When AgTi₂ in #139 (+1% uniaxial strain along [100]) is calculated with DFT (LDA), the density of states within about 0.2 eV of the Fermi level is 0.761 states/eV per atom, the mean Fermi velocity is 3.207 10⁵ m/s, the energy relative to the unstrained cell is 0.441 meV/atom and the uniaxial stress, positive in tension is 0.983 GPa.